W2GaC in No. 8 by DFT (r2SCAN) => computed band gap 0.0 eV
GeSi7 in No. 115, uniaxially strained by -4.5% along [001], zero transverse strain by HSEsol => computed band gap 0.4 eV
La2ScAg3 in No. 123 by hybrid DFT (HSE06) => computed band gap 0.0 eV
A15 V3Sb in No. 223 by hybrid DFT (HSE06) => computed band gap 0.0 eV; vs experiment: band gap 0 eV (A15, a metal, no gap)
LiNbO3 in No. 2 by r2SCAN+D3(BJ) => computed band gap 4.1 eV; vs experiment: LiNbO3 (trigonal, R3c): band gap 4.2 eV (single crystal)
BaCuGaGe2 in I-4m2 by HSEsol => computed band gap 0.0 eV
Ta2VCN2 in No. 6 by DFT-PBEsol => computed band gap 0.0 eV
MgY2O4 in No. 64 by optB88-vdW => computed band gap 4.1 eV
HgZn4Te5 in No. 156 by hybrid DFT (HSE06) => computed band gap 1.2 eV
HfSn2O6 in No. 162, uniaxially strained by +2.4% along [0001], zero transverse strain by hybrid DFT (HSE06) => computed band gap 4.8 eV
Pt2CuAl3 in P4/mmm by TM => computed band gap 0.0 eV
Ga2SiS in I-42d, +1% uniaxial strain along [100] by DFT (r2SCAN) => computed band gap 1.7 eV